Simulation summary

| compound | symmetry | method | modulus of rigidity (G) [GPa] | modulus of elasticity in tension [GPa] | Poisson's ratio | volumetric mass density [g cm⁻³] | inverse volume compressibility [GPa] | universal anisotropy | experiment |
|---|---|---|---|---|---|---|---|---|---|
| Cl5Pa | C2/c, No. 15 | r2SCAN+rVV10 | 8.1 | 20.0 | 0.24 | 3.78 | 10.5 | 3.0 | density = 3.74 g/cm³ (monoclinic) |
| COSc2 | Pmmn, No. 59 | r²SCAN | 132 | 315 | 0.20 | 4.09 | 173 | 0.09 | - |
| C3H3O2N4I | P-1, No. 2 | r2SCAN+rVV10 | 6.6 | 17.2 | 0.31 | 2.60 | 12.9 | 10 | - |
| Al6AuNi5 | Cmmm, No. 65 | r²SCAN | 67.7 | 179 | 0.32 | 7.25 | 170 | 2.5 | - |